Computed values

Calculations on cadmium metaniobate (Amm2) with WC (remark: doubtful: it includes the strain energy of another functional's geometry) yield an E_f of -2.3 eV atom⁻¹.
Calculations on Ca3Ag2Zn (P4/mmm) with PBEsol yield an E_f of -0.3 eV atom⁻¹.
Calculations on Cs4CrTe4 (I-42m) with r2SCAN yield an E_f of -1.0 eV atom⁻¹.
With r2SCAN+D3(BJ), we obtain for a two-dimensional (2D) nanosheet of ordered Hf0.8Zr0.2Se2 (C2/m) (1-layer-thick film) an E_f of -1.5 eV atom⁻¹.
Calculations on MnPd4Cu4 (I4/mmm) with r2SCAN (remark: doubtful: it includes the strain energy of another functional's geometry) yield an E_f of -0.2 eV atom⁻¹.
With PBEsol, we obtain for CoPt2Ni (R-3m) an E_f of 0.0 eV atom⁻¹.
With r2SCAN, we obtain for AgSnSb (F-43m) an E_f of 0.1 eV atom⁻¹.
With LDA, we obtain for ordered InSe1.25S0.75 (Cm) (remark: doubtful: it includes the strain energy of another functional's geometry) an E_f of -0.4 eV atom⁻¹.
With r2SCAN+rVV10, we obtain for Ca2PbSnO6 (P21/c) an E_f of -2.3 eV atom⁻¹.
Calculations on Ca2Pd2Sn3Ge (Cm) with PET-MAD-S 1.6 (machine-learned potential) yield an E_f of -0.7 eV atom⁻¹.
With WC, we obtain for Hf2SnN4 (Cmcm) (remark: doubtful: it includes the strain energy of another functional's geometry) an E_f of -1.0 eV atom⁻¹.
Calculations on ZrCo2P2 (P-3m1) with HSE06 (remark: doubtful: it includes the strain energy of another functional's geometry) yield an E_f of -0.8 eV atom⁻¹.